DFT results

We ran r2SCAN meta-GGA on NbPd2P2 (P-3m1) and found that its energy of formation is -0.59 eV per atom. We ran HSE06 hybrid DFT on InGaZnO4 (Imma) (remark: doubtful: it includes the strain energy of another functional's geometry) and found that its energy of formation is -1.73 eV per atom. When CsRbHgTe (F-43m) is calculated with HSE06 hybrid DFT, the energy of formation is -0.83 eV per atom. We ran r2SCAN-L on LaRh2B2N (I4/mmm) and found that its energy of formation is -1.00 eV per atom. We ran r2SCAN meta-GGA on K6Au4BrCl (I4/mmm) and found that its energy of formation is -0.90 eV per atom. When Bi2Sb2S3Te3 (R-3m) is calculated with HSE06+D3(BJ), the energy of formation is -0.29 eV per atom. We ran r2SCAN+D4 on Zn2CdHgS3Se (Pm) and found that its energy of formation is -0.75 eV per atom. We ran HSE06 hybrid DFT on Sc2MnFeAu8 (I4/mmm) and found that its energy of formation is -0.51 eV per atom. We ran DFT (PBEsol) on LiZn2ScSe4 (I-42m) and found that its energy of formation is -1.00 eV per atom. When HfTa3Cr8 (P-4m2) is calculated with DFT (PBEsol), the energy of formation is -0.12 eV per atom. We ran DFT (PBEsol) on NaLi2Ta3O6 (Cm) and found that its energy of formation is -2.36 eV per atom. We ran r2SCAN meta-GGA on HfMoC (Fmmm) and found that its energy of formation is -0.05 eV per atom. We ran DFT (PBEsol) on MnCo4Ga3 (R-3m) and found that its energy of formation is -0.28 eV per atom. We ran HSE06 hybrid DFT on Sc4PSb3 (Cmmm) and found that its energy of formation is -1.23 eV per atom. When SrCaZr2O6 (Imm2) is calculated with DFT (PBEsol), the energy of formation is -3.36 eV per atom. We ran r2SCAN+SOC on ScPtF6 (P-1) and found that its energy of formation is -2.71 eV per atom. We ran MACE-MPA-0 (machine-learned potential) on NaKPdC2 (P3m1) and found that its energy of formation is 0.00 eV per atom. When TiNb4CN4 (P3m1) is calculated with MACE-MPA-0 (machine-learned potential), the energy of formation is -0.95 eV per atom. When La3FeGe (P4mm) is calculated with AM05, the energy of formation is -0.22 eV per atom. We ran SG4 on Ba4Ir2Pt2C3N (Fmmm) and found that its energy of formation is -0.16 eV per atom. When Ir2GeSb (Pmc21) is calculated with optB86b-vdW, the energy of formation is -0.23 eV per atom. When Ti3ZnAl2 (P4/mmm) is calculated with HSE06 hybrid DFT, the energy of formation is -0.35 eV per atom. We ran vdW-DF-cx on ZrRuAu2 (P4/mmm) and found that its energy of formation is -0.40 eV per atom. When CsRbBr2F2 (I4mm) is calculated with DFT (PBEsol), the energy of formation is -1.90 eV per atom.